Zr2InN (P63/mmc): theory against experiment

Lattice constant a. Calculations give 3.292 Å with DFT (r2SCAN) and 3.257 Å with DFT (PBEsol). Measurements give 3.27 Å (MAX phase).

Lattice constant c. Calculations give 14.77 Å with DFT (PBEsol) and 14.9 Å with DFT (r2SCAN). Measurements give 14.83 Å (MAX phase).

Density. Calculations give 7.46 g/cm³ with r2SCAN+rVV10, 7.76 g/cm³ with DFT-LDA, 7.4 g/cm³ with DFT (r2SCAN), 7.33 g/cm³ with DFT (PBE) and 7.58 g/cm³ with DFT (PBEsol). Measurements give 7.53 g/cm³ (theoretical density from lattice parameters).